DFT results

formula & symmetry & system & method & remark & result \\
\hline
La₄N₂Se₃ & C2/c, No. 15 & Mg-for-La substitution (Mg_{La}), crystallographic site 8f, atomic coordinates (0.16, 0.42, 0.57) & r²SCAN+rVV10 with HSE06 band edges & - & number of unpaired electrons (q = +3) 0.00; number of unpaired electrons (q = +2) 1; number of unpaired electrons (q = +1) 0.00; number of unpaired electrons (q = -1) 0.00 \\
Mg₂NbN₃ & C2/c, No. 15 & Nb self-interstitial (Nbᵢ) & r²SCAN with HSE06 band edges & further charges may be stable & number of unpaired electrons (q = +5) 0.00; number of unpaired electrons (q = +3) 0.00; number of unpaired electrons (q = +2) 1; number of unpaired electrons (q = 0) 3 \\
AgSnO(AsO₄) & C2/c, No. 15 & N-for-O substitution (N_{O}), crystallographic site 8f, atomic coordinates (0.1, 0.21, 0.62) & r²SCAN with HSE06 band edges & - & number of unpaired electrons (q = +1) 0.00; number of unpaired electrons (q = 0) 1; number of unpaired electrons (q = -1) 0.00 \\
Pb₂(BO₃)Br & P321, No. 150 & N-for-O substitution (N_{O}) & r²SCAN with HSE06 band edges & - & number of unpaired electrons (q = +1) 0.00; number of unpaired electrons (q = 0) 1; number of unpaired electrons (q = -1) 0.00 \\
Ba₂SrWO₆ & C2/m, No. 12 & K-for-Ba substitution (K_{Ba}) & r²SCAN with HSE06 band edges & - & number of unpaired electrons (q = +1) 0.00; number of unpaired electrons (q = 0) 1; number of unpaired electrons (q = -1) 0.00 \\
LiTaO₃ & Pnma, No. 62 & Li on the Ta site (Li_{Ta}) & r²SCAN with HSE06 band edges & further charges may be stable & number of unpaired electrons (q = 0) 0.00; number of unpaired electrons (q = -1) 1; number of unpaired electrons (q = -4) 0.00 \\
KAgO & I4/mmm, No. 139 & Ba-for-K substitution (Ba_{K}) & r²SCAN with HSE06 band edges & further charges may be stable & number of unpaired electrons (q = +1) 0.00; number of unpaired electrons (q = 0) 1 \\
tetragonal Mg₂TiO₄ & - & Al-for-Mg substitution (Al_{Mg}), crystallographic site 4a located at 0, 0.25, 0 & r²SCAN with HSE06 band edges & further charges may be stable & number of unpaired electrons (q = +1) 0.00; number of unpaired electrons (q = 0) 1 \\
boron subarsenide (B₆As) & - & N-for-As substitution (N_{As}) & r²SCAN with HSE06 band edges & - & number of unpaired electrons (q = 0) 0.00; number of unpaired electrons (q = -1) 1; number of unpaired electrons (q = -2) 0.00 \\
B-Ta2O5 & C2/c & interstitial H & r²SCAN with HSE06 band edges & - & number of unpaired electrons (q = +1) 0.00; number of unpaired electrons (q = 0) 1; number of unpaired electrons (q = -1) 0.00 \\
rutile ZnF₂ & - & Zn self-interstitial (Znᵢ) & r²SCAN with HSE06 band edges & - & number of unpaired electrons (q = +2) 0.00; number of unpaired electrons (q = +1) 1; number of unpaired electrons (q = 0) 0.00 \\
LiNb₃O₈ & Cmcm, No. 63 & N-for-O substitution (N_{O}), 4c lattice site at (0, 0.79, 0.25) in reduced coordinates & r²SCAN with HSE06 band edges & - & number of unpaired electrons (q = +1) 2; number of unpaired electrons (q = 0) 1; number of unpaired electrons (q = -1) 0.00 \\